Simulation summary

With GGA-PBEsol, we obtain for the CsInBiH (11-20) surface [P3m1, no. 156] (4.8 Å film) a valence band maximum below the vacuum level of 3.88 eV.
With GGA-PBEsol, we obtain for Ge at the Si position (Ge_Si) in Al5Si [P31m, no. 157] (1 in 12) a DOS within ~0.4 eV of EF of 0.439 states/eV per atom.